Calculated properties

1. Ru(0001) with 1 ML of H in fcc hollow sites, reaction HfCp(NMe2)3 → C11H22HfN3* + H* (by C-H scission; HfCp(NMe2)3 = (cyclopentadienyl)tris(dimethylamido)hafnium), 1.01 nm² cell, gas at 10 Pa: transition-state theory on r2SCAN+rVV10 (remark: this method missed its lab check on sticking probabilities; a lower, reacted state exists; another reaction may be faster) Arrhenius activation energy referenced to the adsorbed state at 250 °C 1.15 eV, log10 A (s⁻¹), reaction from the adsorbed state, 250 °C 13.3, log10[k(250 °C)/s⁻¹] for the adsorbed precursor state reacting 2.2, log10 of the reverse rate constant in s⁻¹ at 250 °C 10.4, log10 of the probability of reaction per gas-surface collision at 250 °C -7.7
2. amorphous TiO2 surface bearing 4.1 OH groups per nm², reaction [C2H5O]* + Ru(tmm)(CO)3 → [C2H5O]Ru(tmm)(CO)2* + CO (Ru(tmm)(CO)3 = tricarbonyl(trimethylenemethane)ruthenium) at a full inhibitor layer of ethanol (bound by EtOH + OH* → C2H5O* + H2O; 4.1 per nm²), less one molecule per cell,, 1.46 nm² cell, gas at 10 Pa: transition-state theory on ωB97M-V//r2SCAN+rVV10 (remark: not checked against measurements; an unconfirmed saddle; one patch of a glass that a learned potential made; with estimated vibrations) Arrhenius activation energy referenced to the adsorbed state at 250 °C 1.51 eV, log10[k(250 °C)/s⁻¹] for the adsorbed precursor state reacting -2.0, log10 of the reverse rate constant in s⁻¹ at 250 °C 4.7, log10 of the probability of reaction per gas-surface collision at 250 °C -13.8
3. amorphous Al2O3 surface bearing 7.2 OH groups per nm², reaction Mo(cht)(CO)3 → Mo(cht)(CO)2* + CO (Mo(cht)(CO)3 = tricarbonyl(cycloheptatriene)molybdenum) at a full inhibitor layer of (dimethylamino)trimethylsilane (bound by SiMe3(NMe2) + H* → SiC3H9* + C2H7N; 2.7 per nm²), 1.11 nm² cell, gas at 10 Pa: transition-state theory on optB88-vdW//r2SCAN+rVV10 (remark: not checked against measurements; a spectator ligand has slipped on or left its metal; one patch of a glass that a learned potential made; the slab has a lower form; with estimated vibrations) Arrhenius activation energy referenced to the adsorbed state at 250 °C 2.32 eV, log10[k(250 °C)/s⁻¹] for the adsorbed precursor state reacting -10.5, log10 of the reverse rate constant in s⁻¹ at 250 °C 8.6, log10 of the probability of reaction per gas-surface collision at 250 °C -19.8
4. amorphous HfO2 surface bearing 6.7 OH groups per nm², reaction O-H* + MoCl5 → O-MoCl4* + HCl at a full inhibitor layer of ethanol (bound by EtOH + OH* → C2H5O* + H2O; 5.9 per nm²), less one molecule per cell,, 1.19 nm² cell, gas at 10 Pa: transition-state theory on r2SCAN+rVV10 (remark: not checked against measurements; from a constrained structure, not a true saddle; its electronic state is in doubt; one patch of a glass that a learned potential made; with estimated vibrations) Arrhenius activation energy referenced to the adsorbed state at 400 °C 0.25 eV, log10 A (s⁻¹), reaction from the adsorbed state, 400 °C 10.7, log10[k(400 °C)/s⁻¹] for the adsorbed precursor state reacting 8.8
5. clean W(110) surface, reaction Zr(NMe2)4 → C8H23N4Zr* + H* (by C-H scission; Zr(NMe2)4 = tetrakis(dimethylamido)zirconium), 1.13 nm² cell, gas at 10 Pa: transition-state theory on optB88-vdW//r2SCAN+rVV10 (remark: r2SCAN+rVV10 missed its lab check on sticking probabilities) Arrhenius activation energy referenced to the adsorbed state at 250 °C 0.32 eV, log10[k(250 °C)/s⁻¹] for the adsorbed precursor state reacting 10.1, log10 of the reverse rate constant in s⁻¹ at 250 °C 2.3, log10 of the probability of reaction per gas-surface collision at 250 °C 0.0
6. a-Si3N4 surface bearing 4.3 NH2 groups and 4.3 NH groups per nm², reaction N-H* + Ru(C6H6)(chd) → N-Ru(C6H6)(chd·H)* (Ru(C6H6)(chd) = (benzene)(1,3-cyclohexadiene)ruthenium) at a full inhibitor layer of acetic acid (bound by AcOH + NH2* → C2H3O2* + NH3; 4.3 per nm²), 1.16 nm² cell, gas at 10 Pa: transition-state theory on rev-vdW-DF2//r2SCAN+rVV10 (remark: not checked against measurements; a spectator ligand has slipped on or left its metal; its edge-sharing tetrahedra may be unusually reactive; one patch of a glass that a learned potential made; the slab has a lower form; with estimated vibrations) Arrhenius activation energy referenced to the adsorbed state at 250 °C 2.05 eV, log10[k(250 °C)/s⁻¹] for the adsorbed precursor state reacting -6.5, log10 of the reverse rate constant in s⁻¹ at 250 °C 12.1, log10 of the forward rate per site in s⁻¹ at 250 °C, ignoring the reverse reaction -14.5
7. wurtzite-type CoO(0001) surface with a bridging OH coverage of 5.7 nm⁻² (model of the native oxide of Co), reaction [C4H9S]* + Hf(NMe2)4 → NMe2* + [C4H9S]Hf(NMe2)3 (Hf(NMe2)4 = tetrakis(dimethylamido)hafnium) at a full inhibitor layer of butanethiol (bound by BuSH + OH* → C4H9S* + H2O; 5.7 per nm²), 1.40 nm² cell, gas at 10 Pa: transition-state theory on rev-vdW-DF2//r2SCAN+rVV10 (remark: not checked against measurements; from a constrained structure, not a true saddle; this method nearly closes the oxide's gap; with estimated vibrations) Arrhenius activation energy referenced to the adsorbed state at 250 °C 8.47 eV, log10[k(250 °C)/s⁻¹] for the adsorbed precursor state reacting -71.7, log10 of the probability of reaction per gas-surface collision at 250 °C -87.0
8. SiOCH model surface of methylated a-SiO2 (2.8 Si-CH3/nm², 1.4 OH/nm²), reaction [C10H22Si]H* + RuO4 → [C10H22Si]ORuO2(OH)* at a full inhibitor layer of (dimethylamino)dimethyl(octyl)silane (bound by SiMe2(nOct)(NMe2) + H* → SiC10H23* + C2H7N; 0.7 per nm²), 1.45 nm² cell, gas at 10 Pa: transition-state theory on rev-vdW-DF2//r2SCAN+rVV10 (remark: not checked against measurements; one patch of a glass that a learned potential made; the slab may have a lower form; with estimated vibrations) Arrhenius activation energy referenced to the adsorbed state at 250 °C 0.84 eV, log10[k(250 °C)/s⁻¹] for the adsorbed precursor state reacting 4.0, log10 of the reverse rate constant in s⁻¹ at 250 °C 3.0, log10 of the forward rate per site in s⁻¹ at 250 °C, ignoring the reverse reaction -4.9
9. clean Cu(111) surface, reaction RuCp2 → C10H9Ru* + H* (by C-H scission; RuCp2 = bis(cyclopentadienyl)ruthenium) at a full inhibitor layer of pyridine (bound by pyridine → C5H4N* + ½ H2; 4.7 per nm²), 1.48 nm² cell, gas at 10 Pa: transition-state theory on optB88-vdW//r2SCAN+rVV10 (remark: not checked against measurements; from a constrained structure, not a true saddle; the inhibitors move aside, over an unknown barrier; with estimated vibrations) Arrhenius activation energy referenced to the adsorbed state at 250 °C 4.57 eV, log10[k(250 °C)/s⁻¹] for the adsorbed precursor state reacting -31.3, log10 of the probability of reaction per gas-surface collision at 250 °C -41.8
10. clean Mo(110) surface, reaction [C6H5N]H* + GaMe3 → [C6H5N]GaMe2* + CH4 (GaMe3 = trimethylgallium) at a full inhibitor layer of aniline (bound by aniline → C6H6N* + ½ H2; 2.6 per nm²), 1.54 nm² cell, gas at 10 Pa: transition-state theory on r2SCAN+rVV10 (remark: not checked against measurements; with estimated vibrations) Arrhenius activation energy referenced to the adsorbed state at 250 °C 1.39 eV, log10 A (s⁻¹), reaction from the adsorbed state, 250 °C 10.9, log10[k(250 °C)/s⁻¹] for the adsorbed precursor state reacting -2.5, log10 of the reverse rate constant in s⁻¹ at 250 °C -2.4, log10 of the probability of reaction per gas-surface collision at 250 °C -12.8
11. clean (100) surface of TiN, reaction [C2H5O]* + Ru(PhEt)(Et-chd) → [C2H5O]Ru(PhEt)* + Et-chd (Ru(PhEt)(Et-chd) = (1-ethyl-1,4-cyclohexadiene)(ethylbenzene)ruthenium) at a full inhibitor layer of ethanol (bound by EtOH → C2H5O* + ½ H2; 6.7 per nm²), less one molecule per cell,, 1.78 nm² cell, gas at 10 Pa: transition-state theory on rev-vdW-DF2//r2SCAN+rVV10 (remark: not checked against measurements; from a constrained structure, not a true saddle; its electronic state is in doubt; with estimated vibrations) Arrhenius activation energy referenced to the adsorbed state at 250 °C 4.25 eV, log10[k(250 °C)/s⁻¹] for the adsorbed precursor state reacting -27.0